Simulation summary

Within r²SCAN, Zn2VO4 (Imma, no. 74) is found to have a magnetic moment of 0.00 μB/atom.
TiPtAl (P6_3/mmc, no. 194) was studied in r²SCAN, where its shear modulus equals 59 GPa and its Young's modulus equals 158 GPa.
Ca5Ir3O12 (P-62m, no. 189) was studied in r²SCAN, where its density equals 6.57 g/cm³, its energy above competing phases equals -27 meV/atom, its cohesive energy equals 5.45 eV/atom and its states at Fermi level equals 0.15 per eV per atom.
ilmenite NaBiO3 (R-3) was studied in HSE, where its calculated band gap equals 2.65 eV. In the lab, it shows a band gap of 2.62 eV.
Within r²SCAN, Ag4HfTe4 (I-42m, no. 121) is found to have a formation energy of -0.37 eV/atom.
Gd2IrHg (Fm-3m, no. 225) was studied in r2SCAN+rVV10, where its density equals 13.00 g/cm³, its energy above competing phases equals 61 meV/atom, its cohesive energy equals 4.82 eV/atom and its states at Fermi level equals 0.58 per eV per atom.
Within r2SCAN+rVV10, In2Te2Se(100) (Cc, no. 9) (remark: may be polar) is found to have a surface energy of 0.50 J/m2.
Within r2SCAN+rVV10, BaZnOS (Cmcm) is found to have a shear modulus of 41 GPa and a Young's modulus of 103 GPa.
Na4ZnO3 (Cc, no. 9) (no spin) was studied in r2SCAN+U, where its calculated band gap equals 1.77 eV.
Within diffusion Monte Carlo on cohesion (with LDA's fixed nodes), Ba2CaI6 (P2_1/c, no. 14) is found to have a cohesive energy by diffusion Monte Carlo of 3.52 eV per atom.
K3Ir2H9 (P6_3/mmc, no. 194) was studied in r²SCAN, where its formation energy equals -0.40 eV/atom.
The (11-20) surface of Ti3NbAl2 (P-3m1) was studied in r²SCAN, where its work function equals 4.38 eV.
half-Heusler LiMgSb (F-43m, no. 216) was studied in r²SCAN, where its shear modulus equals 10 GPa and its Young's modulus equals 27 GPa.
Within r²SCAN, Ba5Hg (C2/m, no. 12) is found to have a volume of 57.2 Å³/atom.
Ti2SnN (P6_3/mmc, no. 194) was studied in the RPA on formation and cohesion (on r2SCAN's orbitals), where its cohesive energy by the RPA equals 5.42 eV per atom.
CoC4H2O4·3H2O (P-1) was studied in r2SCAN+rVV10, where its density equals 2.08 g/cm³, its energy above competing phases equals 110 meV/atom and its cohesive energy equals 4.61 eV/atom.
Within r²SCAN, the (210) surface of Rh2As (Fm-3m) is found to have a surface energy of 1.77 J/m2.
Within r²SCAN, VRh8(411) (I4/mmm, no. 139) is found to have a surface energy of 2.49 J/m2.
Within r²SCAN, Lu3Th (P6_3/mmc, no. 194) is found to have a shear modulus of 30 GPa and a Young's modulus of 75 GPa.
CaPbTi2O6 (R3, no. 146) was studied in r²SCAN, where its volume equals 11.9 Å³/atom.
Within AFQMC on the volume (against r2SCAN), Na2PtH6 (Fm-3m) is found to have a correction by AFQMC to the volume of -0.8 %.
Within r²SCAN, CsHSeO4 (P2_1/c, no. 14) is found to have a volume of 17.7 Å³/atom.
Within r²SCAN, Gd5Au2Te (I4/mcm, no. 140) is found to have a largest atomic moment of 7.45 μB, a magnetisation of 2.13 T, a size of the spin polarisation at Fermi level of 28 % and a lead of parallel spins over the best other order of 19 meV per magnetic atom.
Within r²SCAN, Sr5Ti5O13 (P4/m, no. 83) is found to have a volume of 12.9 Å³/atom.